DFT results

r2SCAN run on HfSc4N5 (space group Immm, #71) finished: rigidity modulus = 179 GPa, E-modulus = 424 GPa
r2SCAN run on ordered CuIn0.5Ga0.5Te2 (space group I-4, #82) finished: rigidity modulus = 25 GPa, E-modulus = 64 GPa